First-principles data

KNiTiS$_{3}$ (P2$_{1}$/m); r2SCAN shifted to the HSE06 gap; refractive index at long wavelengths: 3.12; electronic permittivity: 9.73; refractive index at 589 nm: 3.33; birefringence at long wavelengths: 1.152; birefringence at 589 nm: 1.404; onset of direct absorption at 1 per μm: 1.14 eV
SrH$_{2}$Cl$_{2}$ (C2/m); r2SCAN+rVV10 shifted to the HSE06 gap; refractive index at long wavelengths: 1.56; electronic permittivity: 2.45; refractive index at 589 nm: 1.58; birefringence at long wavelengths: 0.063; birefringence at 589 nm: 0.066; Abbe number: 49
Ba6Nd2Ti4O17 (P63/mmc); r2SCAN shifted to the HSE06 gap; refractive index at long wavelengths: 1.98; electronic permittivity: 3.93; refractive index at 589 nm: 2.03; birefringence at long wavelengths: 0.053; birefringence at 589 nm: 0.057; Abbe number: 32
La$_{2}$ZnPdO$_{6}$ (R$\bar{3}$); r2SCAN shifted to the HSE06 gap; refractive index at long wavelengths: 2.46; electronic permittivity: 6.07; refractive index at 589 nm: 2.62; birefringence at long wavelengths: 0.076; birefringence at 589 nm: 0.085; Abbe number: 11
RbTlHgBr4 (P21/m); r2SCAN+rVV10 shifted to the HSE06 gap; refractive index at long wavelengths: 1.98; electronic permittivity: 3.94; refractive index at 589 nm: 2.07; birefringence at long wavelengths: 0.121; birefringence at 589 nm: 0.146; Abbe number: 14
Rb$_{3}$PrPm$_{2}$Te$_{6}$ (C2/m); r2SCAN+rVV10 shifted to the HSE06 gap; refractive index at long wavelengths: 2.48; electronic permittivity: 6.16; refractive index at 589 nm: 2.82; birefringence at long wavelengths: 0.169; birefringence at 589 nm: 0.320; onset of direct absorption at 1 per μm: 2.65 eV
RbCuO (I4/mmm); r2SCAN shifted to the HSE06 gap; refractive index at long wavelengths: 1.86; electronic permittivity: 3.47; refractive index at 589 nm: 1.94; birefringence at long wavelengths: 0.115; birefringence at 589 nm: 0.154; Abbe number: 13
RbSi$_{2}$BO$_{6}$ (P2$_{1}$2$_{1}$2$_{1}$); r2SCAN shifted to the HSE06 gap; refractive index at long wavelengths: 1.56; electronic permittivity: 2.44; refractive index at 589 nm: 1.57; birefringence at long wavelengths: 0.001; birefringence at 589 nm: 0.001; Abbe number: 91
C$_{6}$H$_{12}$CaO$_{12}$Zn (C2/c); r2SCAN+rVV10 shifted to the HSE06 gap; refractive index at long wavelengths: 1.59; electronic permittivity: 2.53; refractive index at 589 nm: 1.60; birefringence at long wavelengths: 0.156; birefringence at 589 nm: 0.165; Abbe number: 63
tetragonal magnesium aluminum titanium oxide Mg30AlTiO32 (P4/mmm); r2SCAN+U shifted to the HSE06 gap; refractive index at long wavelengths: 1.74; electronic permittivity: 3.04; refractive index at 589 nm: 1.77; birefringence at long wavelengths: 0.003; birefringence at 589 nm: 0.004; onset of direct absorption at 1 per μm: 3.76 eV
Rb$_{2}$LiCoH$_{6}$ (P$\bar{3}$m1); r2SCAN shifted to the HSE06 gap; refractive index at long wavelengths: 1.68; electronic permittivity: 2.82; refractive index at 589 nm: 1.71; birefringence at long wavelengths: 0.030; birefringence at 589 nm: 0.036; Abbe number: 34
Cs$_{4}$Ag$_{2}$AsP (Amm2); r2SCAN+rVV10 shifted to the HSE06 gap; refractive index at long wavelengths: 2.57; electronic permittivity: 6.63; refractive index at 589 nm: 3.17; birefringence at long wavelengths: 0.320; birefringence at 589 nm: 0.853; onset of direct absorption at 1 per μm: 1.85 eV
KSr3RhO6 (R-3c); r2SCAN shifted to the HSE06 gap; refractive index at long wavelengths: 2.57; electronic permittivity: 6.59; refractive index at 589 nm: 1.73; birefringence at long wavelengths: 0.526; birefringence at 589 nm: 1.006; onset of direct absorption at 1 per μm: 1.53 eV
Sr2PaVS6 (P21/c); r2SCAN shifted to the HSE06 gap; refractive index at long wavelengths: 2.63; electronic permittivity: 6.89; refractive index at 589 nm: 2.61; birefringence at long wavelengths: 0.092; birefringence at 589 nm: 0.284; onset of direct absorption at 1 per μm: 1.87 eV
monoclinic ordered Rb1.5Na0.5PuSe3 (C2/m, no. 12); r2SCAN+rVV10 shifted to the HSE06 gap; refractive index at long wavelengths: 2.40; electronic permittivity: 5.78; refractive index at 589 nm: 2.84; birefringence at long wavelengths: 0.346; birefringence at 589 nm: 0.784; onset of direct absorption at 1 per μm: 1.55 eV
Cu$_{2}$HgI$_{2}$Cl$_{2}$ (P2); r2SCAN+rVV10 shifted to the HSE06 gap; refractive index at long wavelengths: 2.36; electronic permittivity: 5.59; refractive index at 589 nm: 2.66; birefringence at long wavelengths: 0.509; birefringence at 589 nm: 0.929; onset of direct absorption at 1 per μm: 1.54 eV
Na$_{4}$CoIr$_{3}$S$_{8}$ (R$\bar{3}$m); r2SCAN shifted to the HSE06 gap; refractive index at long wavelengths: 2.87; electronic permittivity: 8.23; refractive index at 589 nm: 3.25; birefringence at long wavelengths: 0.539; birefringence at 589 nm: 0.886; onset of direct absorption at 1 per μm: 1.73 eV
C$_{14}$H$_{12}$ClNO$_{3}$S (P$\bar{1}$); r2SCAN+rVV10 shifted to the HSE06 gap; refractive index at long wavelengths: 1.77; electronic permittivity: 3.15; refractive index at 589 nm: 1.82; birefringence at long wavelengths: 0.227; birefringence at 589 nm: 0.259; Abbe number: 24
C8H8Br2 (P21/c); r2SCAN+rVV10 shifted to the HSE06 gap; refractive index at long wavelengths: 1.87; electronic permittivity: 3.50; refractive index at 589 nm: 1.93; birefringence at long wavelengths: 0.302; birefringence at 589 nm: 0.365; Abbe number: 18
LaRuH$_{5}$ (Immm); r2SCAN shifted to the HSE06 gap; refractive index at long wavelengths: 2.65; electronic permittivity: 7.01; refractive index at 589 nm: 2.93; birefringence at long wavelengths: 0.235; birefringence at 589 nm: 0.342; onset of direct absorption at 1 per μm: 2.17 eV
KCuZnF$_{6}$ (Imma); r2SCAN shifted to the HSE06 gap; refractive index at long wavelengths: 1.66; electronic permittivity: 2.74; refractive index at 589 nm: 1.76; birefringence at long wavelengths: 0.029; birefringence at 589 nm: 0.033; onset of direct absorption at 1 per μm: 2.84 eV
Tl$_{3}$Sc$_{3}$HfS$_{8}$ (R$\bar{3}$m); r2SCAN shifted to the HSE06 gap; refractive index at long wavelengths: 2.66; electronic permittivity: 7.09; refractive index at 589 nm: 2.93; birefringence at long wavelengths: 0.048; birefringence at 589 nm: 0.059; onset of direct absorption at 1 per μm: 2.63 eV
KAg2FeV2O8 (P-3); r2SCAN+U shifted to the HSE06 gap; refractive index at long wavelengths: 2.16; electronic permittivity: 4.66; refractive index at 589 nm: 2.26; birefringence at long wavelengths: 0.057; birefringence at 589 nm: 0.057; Abbe number: 14
CaS (P63/mmc); r2SCAN shifted to the HSE06 gap; refractive index at long wavelengths: 2.11; electronic permittivity: 4.44; refractive index at 589 nm: 2.18; birefringence at long wavelengths: 0.034; birefringence at 589 nm: 0.034; Abbe number: 21